When a (0001)-oriented surface of Tl6TeO6 (space group R-3, No. 148) (7.5 Å film) is calculated with r2SCAN meta-GGA (remark: doubtful: it includes the strain energy of another functional's geometry), the surface energy σ is 0.2 J/m^2.

When an ultrathin sheet of β-GaS (space group P63/mmc, No. 194) (1 layer) is calculated with DFT-LDA, the E_vac − E_CBM is 4.1 eV.

We ran DFT-LDA on a (010)-oriented surface of intermetallic IrAl3 (space group C2/m, No. 12) (7.3 Å film) and found that its work function φ is 4.3 eV.

When a C-for-N substitution (C_N) (next to 2 Sc and 4 Zr) in Zr3ScN4 (zirconium scandium nitride) (space group Pm-3m, No. 221) (1 in 16) is calculated with DFT (PBE), the substitutional energy is 1.7 eV.

We ran optB88-vdW on a Fe-for-Co substitution (Fe_Co) in CoPtSi4 (cobalt platinum silicide) (space group R-3m, No. 166) (1 in 4) and found that its electronic DOS in a window of about ±0.4 eV centered on the Fermi energy is 0.265 states/eV per atom.

When Mo (Im-3m) is measured, the mean surface energy is 1.96 J/m² (at melting point). We ran PW91 on a (001)-oriented surface of body-centered cubic Mo (7.8 Å film) (remark: doubtful: it includes the strain energy of another functional's geometry) and found that its surface energy σ is 3.3 J/m^2.

When SnSi2O6 (space group C2, No. 5) is calculated with B3LYP, the computed widest gap in the density of states around EF is 5.466 eV and the computed energy gap between occupied and unoccupied states is 5.466 eV.

When an ultrathin sheet of SnGeBi4Te8 (space group Cm, No. 8) (2 layers) is calculated with SevenNet-l3i5+D3(BJ) (machine-learned potential), the energy of cleavage is 0.5 J/m^2.